{"formula": "fully strained Al0.25Ga0.75As on GaAs(001)", "case": "the stack's interface 1", "xc": "TASK", "remark": "the alloy is an ordered stand-in; the same calculation in HSE06 missed its lab check", "valence band offset (VBM of GaAs less that of Al0.25Ga0.75As) [eV]": 0.16}
{"formula": "SiH2N(C(CH3)(NCH3))(CH3) adsorbed on Si-terminated MnP-type RhSi(011) (axes b < a < c)", "xc": "optB88-vdW//rev-vdW-DF2", "remark": "the same calculation in rev-vdW-DF2 missed its lab check", "ΔE_form (ref. CH4(g), NH3(g), SiH4(g), H2(g)) [eV]": 1.54}
{"formula": "gaseous SnF(OH)3", "case": "name: fluorotrihydroxotin", "xc": "ωB97M-V//ωB97X-D3(BJ)", "proportion of Sn 5s character in the extra electron's orbital in the optimised anion structure [%]": 33, "proportion of O 2p character in the extra electron's orbital in the optimised anion structure [%]": 25, "proportion of Sn 5p character in the extra electron's orbital in the optimised anion structure [%]": 24, "proportion of F 2p character in the extra electron's orbital in the optimised anion structure [%]": 9, "residual weight of the relaxed anion's extra-electron orbital after projecting out the occupied free-atom shells [%]": 6, "rms radius of the anion orbital holding the extra electron after geometry relaxation [Å]": 1.9}
{"formula": "m-phase HfO2 with P21/c symmetry", "case": "epitaxially strained to the (011) plane of the polar phase at +3% biaxial strain, in its own lowest-energy orientation", "xc": "r2SCAN+rVV10", "average Bader charge per Hf atom [e]": 2.72, "average Bader charge per O atom [e]": -1.36}
{"formula": "wurtzite AlN", "sg": "P63mc", "case": "interstitial N, in its lowest form at each charge", "xc": "HSE06", "remark": "not checked against measurements", "defect level E(0/-1) − Ev, hydrostatic strain with ΔV/V₀ = -1.5% [eV]": 2.671, "defect level E(0/-1) − Ev, hydrostatic strain with ΔV/V₀ = +1.5% [eV]": 2.704, "CTL (0/-1) referenced to the valence band edge, -2% in-plane biaxial strain on (001) [eV]": 2.979, "CTL (0/-1) referenced to the valence band edge, +2% in-plane biaxial strain on (001) [eV]": 2.546, "(0/-1) charge transition level above the VBM at -1% strain under uniaxial stress along [100], most favorable defect orientation [eV]": 2.702, "(0/-1) charge transition level above the VBM at +1% strain under uniaxial stress along [100], most favorable defect orientation [eV]": 2.655}
{"formula": "GaFCl + F⁻ channel of DEA to gaseous GaF2Cl", "xc": "B2GP-PLYP-D3(BJ)//ωB97X-D3(BJ)", "remark": "not checked against measurements", "thermochemical reaction threshold ΔE(0 K) [eV]": 1.81}
{"formula": "gaseous WSF", "case": "name: fluorosulfidotungsten", "xc": "ωB97M-V//ωB97X-D3(BJ)", "remark": "the doublet is spin-contaminated, so the true gap may differ much", "electronic spin-state splitting E_doublet − E_quartet [eV]": 0.41}
{"formula": "F on O's site in amorphous InGaZnO4", "case": "at an O site originally bonded to Zn at 1.97 Å, Ga at 2.01 Å, In at 2.11 Å, In at 2.54 Å, Fermi level at the conduction band minimum, against ½F2 and ½O2", "xc": "r2SCAN", "remark": "a learned potential made the glass; not checked against measurements; one site in one model; in a larger cell the conduction band may take its electrons; includes a lasting rearrangement of the glass; a lower form of another sort isn't counted", "E^f (q = -1) [eV]": 0.65}
{"formula": "AlMe2Cl adsorbed on α-cristobalite SiO2(101) with 4.9 OCH3 per nm²", "case": "coverage 0.61 per nm², reacted: split into AlCH3Cl (on O) and C2H6 (with CH3 from the surface, unbound), 1 Al-C bond opened", "xc": "rev-vdW-DF2//r2SCAN+rVV10", "remark": "not checked against measurements; counts from the monomer, though the vapour can be largely dimers; other products may be lower", "energy of reactive adsorption from the gas phase, negative for exothermic adsorption [eV]": -3.03}
{"formula": "electron-induced heterolytic cleavage TaCl4I → TaCl4⁺ + I⁻ in the gas phase", "xc": "B2GP-PLYP-D3(BJ)//ωB97X-D3(BJ)", "remark": "not checked against measurements", "thermochemical reaction threshold ΔE(0 K) [eV]": 6.51}
{"formula": "rutile TiO2 with 2 Y_Ti and 1 V_O per 8-f.u. cell", "case": "film orientation: (001), biaxial strain: +2%, configuration: lowest-energy found, space group: Imm2, axes: ideal rutile (a ≤ b)", "xc": "r2SCAN+rVV10", "remark": "not checked against measurements", "a [Å]": 4.841, "b lattice parameter [Å]": 4.841, "unit-cell edge length c [Å]": 3.100, "formula unit volume Vfu [Å3]": 36.13, "maximum lattice angle deviation from 90° [degrees]": 6.1}
{"formula": "SnO2 (P42/mnm) with Cl on 1.04% of the O sites (5.7×10²⁰ cm⁻³)", "case": "periodic array of neutral dopants, at the undoped r2SCAN lattice, site symmetry mm2, no spin-orbit coupling", "xc": "LAK on r2SCAN geometries", "remark": "the same calculation in HSE06 missed its lab check; another form is close in energy, and other methods may prefer it", "conductivity effective mass along c (pristine host, rigid-band model, same electron density) [m0]": 0.309, "basal-plane (⊥ c) electron conductivity mass of the pristine host under equivalent rigid-band n-type doping [m0]": 0.376}
{"formula": "the gas-phase reaction AlH(CH3)F → AlF + CH4", "xc": "rev-vdW-DF2//PBE0-D3(BJ)", "remark": "the same calculation in ωB97M-V missed its lab check on main-group barriers", "ΔH‡(298 K), single step [kJ/mol]": 309.8}
{"formula": "elementary step BHF2* + * → BF2* + H* on Ir(111)", "xc": "RPBE//rev-vdW-DF2", "remark": "no saddle was found on the path; a reactant or product has no intact minimum", "maximum energy along the proposed reaction path, relative to the gas-phase reactant [eV]": 0.15}
{"formula": "gas-phase reaction Ga(MeCp) → Ga + MeCp", "xc": "ωB97M-V//PBE0-D3(BJ)", "remark": "not checked against measurements", "DH_298 (bond dissociation enthalpy) [kJ/mol]": 337.7, "ΔGr at 298 K and 1 bar [kJ/mol]": 296, "ΔGr at 500 K and 1 bar [kJ/mol]": 268, "ΔGr at 700 K and 1 bar [kJ/mol]": 239}
{"formula": "clean Mo(110)", "case": "surface Mo atom (bonded to 10 Mo, and to Ga and Cl of the adsorbate; 0.1 Å above the adsorbate-free surface's top heavy atom) beside reacted GaCl3 (split into Ga (on Mo) and 3 × Cl (on Mo)), 0.89 nm⁻² coverage", "xc": "r2SCAN ΔSCF on r2SCAN+rVV10 geometries", "remark": "its lab check passed, but had no case like this; other products may be lower", "molybdenum 3d5/2 electron binding energy below the Fermi level after calibration against a single experimental peak [eV]": 227.72, "ΔBE(Mo 3d5/2) vs. the substrate peak [eV]": -0.17, "Mo 3d5/2 CLS in the initial-state approximation, relative to the substrate peak [eV]": -0.07, "final-state relaxation term in BE(Mo 3d5/2) − BE(substrate Mo 3d5/2) [eV]": -0.10}
{"formula": "oxygen vacancy with incorporated hydrogen near the interface between amorphous Al2O3 and the amorphous InGaZnO4 beneath it", "case": "d_int = 1.4 Å (in a-Al2O3, from interface #2)", "xc": "HSE06", "remark": "one site in one model; the passivant doesn't stay bonded at the defect; its depth differs with its charge", "net spin polarization N↑ − N↓ in charge state +3 [μB]": 0.00, "d(H–O), shortest bond of the H atom, q = +3 [Å]": 1.059, "partial charge of the hydrogen atom from intrinsic atomic orbitals, charge state +3 [e]": 0.37}
{"formula": "gas-phase addition pathway from WO2Cl2 + H2O to WO(OH)2Cl2", "xc": "ωB97M-V//ωB97X-D3(BJ)", "Eckart κ(T) for the highest transition state at T = 100 °C": 6.1, "Eckart κ(T) for the highest transition state at T = 200 °C": 2.8, "Eckart κ(T) for the highest transition state at T = 300 °C": 2, "Eckart κ(T) for the highest transition state at T = 400 °C": 1.6}
{"formula": "(0001) face of beta-Si3N4 carrying 6.0 NH2 sites and 6.0 NH sites per nm²", "case": "band of the N-H stretch of hydrogen-bonded NH2 bonded to Hf and Si (one mode per cell) at the reacting site after the step N-HfCl3* + NH3 → N-HfCl2(NH2)* + HCl (earlier: HfCl4 binds at N-H and loses Cl as HCl), lateral cell size 1.5 nm²", "xc": "PBEsol", "remark": "not checked against measurements; the product may have lower forms", "absolute IR intensity A per cell (E-field perpendicular to the surface) [km/mol]": 25}
{"formula": "Be-Ge co-doped wurtzite AlN with 8.33% Be and 8.33% Ge on the cation sites", "case": "single-domain, fully relaxed Al40Be4Ge4N48 supercell, one special quasi-random structure", "xc": "HSE06", "remark": "not checked against measurements", "piezoelectric constant e33 [C/m2]": 1.42, "piezoelectric constant e31 [C/m2]": -0.55, "piezoelectric constant e15 [C/m2]": -0.27, "thin-film piezoelectric stress constant e31,f (clamped) [C/m2]": -0.95}
{"formula": "amorphous indium gallium zinc oxide (In:Ga:Zn = 10:1:1 in atomic ratio) with interstitial fluorine", "case": "site where it relaxes to a fluoride ion in charge state -1, F coordinated to two In atoms at 2.07 and 2.21 Å, EF at the CBM, relative to ½F2", "xc": "r2SCAN", "remark": "a learned potential made the glass; not checked against measurements; one site in one model", "E^f (q = -1) [eV]": -2.97}
{"formula": "Ca-substituted perovskite SrTiO3 (1 Ca on Sr sites per 8 formula units)", "case": "stress-free P1 structure", "xc": "PBEsol", "remark": "not checked against measurements", "lowest zone-centre optical mode frequency (40-atom cell, LO–TO splitting neglected) [cm⁻¹]": 38, "max. optical phonon freq. at Γ (40-atom cell, no NAC) [cm⁻¹]": 818}
{"formula": "Al2O3 (amorphous, 7.2 surface OH per nm²)", "case": "Cl atom (bonded to In; Cl-In 2.36 Å) of intact adsorbed InCl3, 0.90 nm⁻² coverage", "xc": "PBEsol ΔSCF on r2SCAN+rVV10 geometries", "remark": "not checked against measurements; one small patch, and a learned potential made the glass; the surface is metastable, as it has a lower form; a bond of the surface opens", "Cl 2p3/2 binding energy minus that of Cl bonded to In in gaseous InCl3 [eV]": -2.96}
{"formula": "gas-phase reaction OsCp2 + H2O → OsCp(OH) + CpH", "xc": "ωB97M(2)//PBE0-D3(BJ)", "remark": "not checked against measurements; the saddle lies below the separated products; the barrier from the reactants' complex may be much higher", "Δ‡H (one step, 298 K, from separated reactants) [kJ/mol]": 225.8}
{"formula": "clean C54-TiSi2(001)", "case": "bis(cyclopentadienyl)dimethylhafnium adsorbed, lateral cell area: 1.57 nm²", "xc": "RPBE//r2SCAN+rVV10", "remark": "not checked against measurements; a lower, reacted state exists; the slab has a lower form", "molecular ΔE_ads (negative for binding) [eV]": 0.06}
{"formula": "H-terminated Si(111) with one H per top-layer Si atom", "case": "etch step H2O2(g) → H2O (near the surface, with no covalent bond to it) + O (on its neighbour Si and the site's own Si), with the surface's Si-Si (the named bond) parted (the first reaction of H2O2 near the Si-Si back bond of (*Si)3SiF), lateral cell area of 1.15 nm²", "xc": "r2SCAN+rVV10", "O-O distance at the transition state, a bond that the reaction breaks [Å]": 1.62, "lower limit of the imaginary vibrational frequency at the transition state [cm⁻¹]": 265}
{"formula": "gaseous AlCl2(dmae)", "case": "name: dichloro(2-dimethylaminoethoxo)aluminium", "xc": "PBE0-D3(BJ)//ωB97X-D3(BJ)", "remark": "not checked against measurements", "vertical ionisation energy (VIE) [eV]": 9.58, "adiabatic ionization energy [eV]": 9.12}
{"formula": "gaseous AlMe2(NCO)", "case": "name: (isocyanato)dimethylaluminium", "xc": "ωB97X-D3(BJ)", "Hirshfeld charge q(Al) [e]": 0.67, "Hirshfeld charge per methyl ligand [e]": -0.17, "Hirshfeld charge on the isocyanato ligand [e]": -0.32}
{"formula": "wurtzite gallium nitride", "sg": "P63mc", "case": "Cr substituting for Ga, q = 0, S = 3/2, approximately C1 symmetry", "xc": "PBEsol on HSE06 geometries", "net spin magnetization summed over all Cr sites [electrons]": 2.59, "net spin magnetization summed over all Ga sites [electrons]": 0.20, "net spin magnetization summed over all N sites [electrons]": 0.20}
{"formula": "H2S on the bare MgO(100) surface", "case": "coverage 0.71 per nm², reacted: split into SH (on Mg) and H (on O), 1 S-H bond opened", "xc": "HSE06-D3//r2SCAN+rVV10", "remark": "not checked against measurements; other products may be lower", "energy of reactive adsorption from the gas phase, negative for exothermic adsorption [eV]": -0.82}
{"formula": "non-crystalline In–Ga–Zn oxide with [In]:[Ga]:[Zn] = 2:1:2", "case": "O atom (neighbours Zn at 1.95 Å (which has 4 O), Zn at 1.97 Å (5 O), Zn at 1.98 Å (3 O), In at 2.21 Å (4 O); 2.68 Å from the defect) at interstitial H (charge -1; as H on metal; nearest metals Zn at 1.6 Å, In at 2.0 Å, Zn at 2.8 Å, Zn at 3.5 Å and Zn at 3.6 Å)", "xc": "HSE06 on r2SCAN geometries", "remark": "such values missed their lab check; a learned potential made the glass; usually not the lowest form at this charge", "¹⁷O quadrupolar coupling constant C_Q [MHz]": 3.07, "EFG tensor asymmetry": 0.61}
{"formula": "the gas-phase dissociation CHF2CF2CHF2 → CHF2CF2CF2 + H", "case": "parent molecule: 1,1,2,2,3,3-hexafluoropropane", "xc": "r2SCAN-D4//ωB97X-D3(BJ)", "remark": "not checked against measurements", "0 K bond dissociation energy [eV]": 4.10}